Q: What does r²SCAN give for La2Cu7Al (P-4m2, No. 115)?
A: The electrons per atom (filled shells, Al 3p) is 2.5 and the band centre from the Fermi level (filled shells, Al 3p) is -2.69 eV.